First-principles data

Compound  Symmetry  Method  Result
Sr3RhCmO6  R-3c  r²SCAN  closest Rh–O contact distance 2.09 angstrom; Cm–O nearest-neighbor distance 2.34 angstrom; closest Sr–O contact distance 2.56 angstrom
BaRh3Zn2  P6/mmm  r²SCAN  closest Rh–Zn contact distance 2.56 angstrom; closest Ba–Zn contact distance 3.25 angstrom
NiCo8S8 pentlandite  -  r²SCAN  closest Co–S contact distance 2.10 angstrom; closest Ni–S contact distance 2.38 angstrom
Ca3Rh2As4  C2/m  r²SCAN  closest Rh–As contact distance 2.43 angstrom; closest Ca–As contact distance 2.98 angstrom